compound	symmetry	method	result	observed
rhombohedral Fe₃O₁₂Sr₄Zr	R3̄, #148	PBEsol+U, of the electrons alone, at long wavelengths	refractive index 3.271; birefringence 0.005	-
orthorhombic beryllium silicon nitride (BeSiN₂)	Pmc2₁, #26	HSE06	calculated band gap 6.39 eV	-
trigonal BeGaGeNi₂	P3m1, #156	PBEsol	net magnetic moment 0.00 μB/atom	-
orthorhombic MnO₂Ra	Cmcm, #63	r2SCAN+rVV10	largest atomic moment 2.53 μB; magnetisation 0.00 T; size of the spin polarisation at Fermi level 0.0 %; lead of parallel spins over the best other order -81.2 meV per magnetic atom	-
tetragonal As₄CsNdRu₄	P4/mmm, #123	r2SCAN	formation energy -0.67 eV/atom	-
tetragonal Os₅Ta₃	P4/mmm, #123	PBE	volume 15.7 Å³/atom	-
Sc2Zr3Ge3B	P63/mcm	a learned potential, which relaxed it where DFT didn't	volume, as a learned potential alone relaxes it 17.62 Å³ per atom; formation energy, as a learned potential alone relaxes it -0.892 eV per atom; energy above rivals, as a learned potential alone relaxes it 32 meV per atom	-
orthorhombic H₇NaNb₂	Cmcm, #63	PBE	net magnetic moment 0.00 μB/atom	-
orthorhombic F₁₂K₃Mn₃Na₂	Pmm2, #25	r2SCAN+U	net magnetic moment 0.26 μB/atom	-
GdNi3IrB	Cmm2	r2SCAN	formation energy -0.49 eV/atom	-
Zr3TiFe8	R3m	r2SCAN	formation energy -0.20 eV/atom	-
triclinic BGGS (BaGa₂GeS₆)	P1, #1	HSEsol	net magnetic moment 0.00 μB/atom	-
monoclinic caesium triborate (CsB₃O₅)	Cc, #9	r2SCAN	calculated band gap 5.92 eV	CsB3O5 (P212121): optical gap = 7.42 eV (absorption edge)
ZrPdIn	P-62c	PBE	net magnetic moment 0.00 μB/atom	-
HfSnCl6	P312	r2SCAN+rVV10	formation energy -1.80 eV/atom	-
cubic Br₃GaLa₃	Pm3̄m, #221	PBE	net magnetic moment 0.00 μB/atom	-